We ran rVV10 on TiMo2Se6 (P3m1, no. 156) and found that its formation energy from the elements is -0.7 eV per atom.
When HfIn2Al (I-4m2, no. 119) is calculated with PET-OMat-S (machine-learned potential), the formation energy from the elements is -0.1 eV per atom.
We ran rVV10 on Ba2SrMg2P4 (C2/m, no. 12) (remark: doubtful: it includes the strain energy of another functional's geometry) and found that its formation energy from the elements is -1.0 eV per atom.
When Sn3MnO (Pm-3m, no. 221) is calculated with DFT-PBEsol, the formation energy from the elements is 0.0 eV per atom.
When CaSc2ZrO6 (R-3) is calculated with DFT-HSE06, the formation energy from the elements is -3.5 eV per atom.
We ran DFT (LDA) on Pb2HgSeTe2 (Imm2, no. 44) and found that its formation energy from the elements is -0.3 eV per atom.
We ran PET-MAD-S 1.6 (machine-learned potential) on ScAuS2 (P3m1, no. 156) and found that its formation energy from the elements is -1.3 eV per atom.
When Au2Ag (I4/mmm, no. 139) is calculated with DFT-r2SCAN, the formation energy from the elements is 0.0 eV per atom.
When InHf4N4 (I4/m, no. 87) is calculated with DFT-PBEsol, the formation energy from the elements is -1.3 eV per atom.
When MgK2ZnH5F (I4mm, no. 107) is calculated with RPA@r2SCAN, the formation energy from the elements is -0.7 eV per atom.
When CdHf3N4 (Pm-3m, no. 221) is calculated with DFT-PBEsol, the formation energy from the elements is -1.4 eV per atom.
We ran optB88-vdW on IrCuAl2 (Fm-3m, no. 225) and found that its formation energy from the elements is -0.6 eV per atom.
We ran DFT-HSE06 on Cs2LiInF6 (P-3m1, no. 164) (remark: doubtful: it includes the strain energy of another functional's geometry) and found that its formation energy from the elements is -2.8 eV per atom.
We ran PET-OMat-S (machine-learned potential) on YMg5Pd3Zn3 (Imm2) and found that its formation energy from the elements is -0.4 eV per atom.
We ran vdW-DF3-opt1 on Hf3ZrC2S2 (P3m1, no. 156) (remark: doubtful: it includes the strain energy of another functional's geometry) and found that its formation energy from the elements is -1.5 eV per atom.
When CsRbTlInO4 (P2/m, no. 10) is calculated with DFT-r2SCAN, the formation energy from the elements is -1.4 eV per atom.
We ran DFT (LDA) on Zn3Hg3Se5Te (P3m1, no. 156) and found that its formation energy from the elements is -0.4 eV per atom.
We ran WC on YCu4Ga2 (I4/mmm) (remark: doubtful: it includes the strain energy of another functional's geometry) and found that its formation energy from the elements is -0.3 eV per atom.
We ran DFT-PBEsol on Nb2Ru3Sn2 (R3m, no. 160) and found that its formation energy from the elements is -0.3 eV per atom.
When Sc2SbTe (R-3m, no. 166) is calculated with LDA+SOC (remark: doubtful: it includes the strain energy of another functional's geometry), the formation energy from the elements is -1.1 eV per atom.
We ran DFT-r2SCAN on IrAsTe (P2_13, no. 198) (remark: doubtful: two programs disagree under PBEsol) and found that its formation energy from the elements is -0.5 eV per atom.
We ran DFT-r2SCAN on Ag2B2SeTe3 (C2, no. 5) and found that its formation energy from the elements is 0.1 eV per atom.
We ran DFT-r2SCAN on Ga2B2AsBi3 (C2, no. 5) and found that its formation energy from the elements is 0.3 eV per atom.
We ran DFT-r2SCAN on MgHg2Zn2O5 (R3m, no. 160) and found that its formation energy from the elements is -1.3 eV per atom.